* fluorinated m-HfO₂(-111) with 18.3 F/nm², reaction Hf(NH2)* + 3 F* → Hf vacancy + HfF3(NH2)(g) at a top Hf atom (originally bonded to already come out onto the surface, 6.3 Å from its site, and has 6 F), in a rebuilt form of the surface, 1.31 nm² cell: RPBE//r2SCAN+rVV10 (remark: not checked against measurements; the surface has many rebuilt forms, and lower ones may exist; the surface is metastable, as it has a lower form) desorption energy (E_des) of the etch product 1.22 eV
* (11-20) surface of α-AlF₃, reaction Al(acac)* + 2 F* → Al vacancy + AlF2(acac)(g) at a top Al atom (originally bonded to 5 F), 1.39 nm² cell: RPBE//r2SCAN+rVV10 (remark: not checked against measurements) desorption energy (E_des) of the etch product 1.97 eV
* bare amorphous Al₂O₃ surface, reaction AlCl3(TMEDA)* + 3 H* (on O) → Al vacancy holding 3 H + AlCl3(TMEDA)(g) (TMEDA = tetramethylethylenediamine) at a top Al atom (originally bonded to 3 O), 1.11 nm² cell: ωB97M-V//r2SCAN+rVV10 (remark: not checked against measurements; a state may be metastable; one patch of a glass that a learned potential made) desorption energy (E_des) of the etch product 2.29 eV